At the r2SCAN+rVV10 level, Pca2₁ Hf₀.₅Zr₀.₅O₂ with 6.25% Sn on the cation sites ((111) film, in-plane biaxial strain +2%, a single quasi-random Hf₁₅Zr₁₅Sn₂O₆₄ configuration) shows an effective number of nearest neighbors of Sn of 6.0, a mean bond length around Sn of 2.094 Å, an effective number of nearest neighbors of Hf of 6.6, a mean bond length around Hf of 2.137 Å, an effective number of nearest neighbors of Zr of 6.6 and a mean bond length around Zr of 2.152 Å.